Simulation summary

Formula & Space group & Case & Functional & Result \\
\hline
orthorhombic Zr8Ta3SbO26 & Pnc2 & temperature: 300 & Boltzmann equation in r²SCAN & r2SCAN average phonon linewidth-to-frequency ratio at 300 K 1.6 %; off-diagonal share of the lattice thermal conductivity at 300 K from r2SCAN Boltzmann transport 22.43 % \\
monoclinic Ag2Zn2ThSiO4(AsO4)2 & C2/c & - & Boltzmann equation in r²SCAN & r2SCAN average phonon linewidth-to-frequency ratio at 300 K 8.1 % \\